Simulation summary

| compound | case | theory | remark | result |
|---|---|---|---|---|
| amorphous mixed oxide of indium, gallium and zinc in the atomic proportions 3:1:1 | O atom (bonded to 2 In and 2 Zn; 3.27 Å from the defect) at interstitial H (charge +1; as a hydroxyl; nearest metals Ga at 2.4 Å, Zn at 2.7 Å, Zn at 2.8 Å, Zn at 2.9 Å and Ga at 3.0 Å) | r²SCAN | not checked against measurements; a learned potential made the glass; without the cell's charged background, about 0.2 eV higher per unit of positive charge; with the core hole its sign may differ | initial-state O 1s binding-energy shift (relative to its element's mean in the defect-free film) 0.82 eV; initial-state O 1s binding-energy shift (relative to the same atom without the defect) 0.28 eV |
| wurtzite AlN with 4.17% Li and 8.33% Hf on the cation sublattice | unstressed, disorder represented by a single Al42Hf4Li2N48 quasirandom cell | LDA | the same calculation in r2SCAN+rVV10 missed its lab check | optical permittivity perpendicular to c 4.79; optical permittivity along c 5.05 |
| Ti adatom on Pt(111) | - | transition-state theory on RPBE with r2SCAN+rVV10's prefactor | the same calculation in r2SCAN+rVV10 missed its lab check on barriers | rate per path of hopping in the easiest direction (25 °C) 5.5e+08 s⁻¹; rate per path of hopping in the easiest direction (100 °C) 3.3e+09 s⁻¹; rate per path of hopping in the easiest direction (250 °C) 2.5e+10 s⁻¹; rate per path of hopping in the easiest direction (400 °C) 7.9e+10 s⁻¹ |
| amorphous mixed oxide of indium, gallium and zinc in the atomic proportions 1:2:1 | O atom (neighbours Ga at 1.82 Å (which has 3 O), Zn at 1.88 Å (4 O), Zn at 2.06 Å (4 O); 3.15 Å from the defect) at an O vacancy (charge +1; the missing O was bonded to 1 In, 2 Ga and 1 Zn; nearest metals Ga at 1.9 Å, Zn at 2.0 Å, In at 2.3 Å, Ga at 2.5 Å and Ga at 3.1 Å) | HSE06 on r2SCAN geometries | not checked against measurements; a learned potential made the glass; this form is never the stable one in HSE06 | isotropic ¹⁷O hyperfine coupling -25.4 MHz; principal ¹⁷O hyperfine value (smallest in size) -12.9 MHz; principal ¹⁷O hyperfine value (middle in size) -12.9 MHz; principal ¹⁷O hyperfine value (largest in size) -50.4 MHz |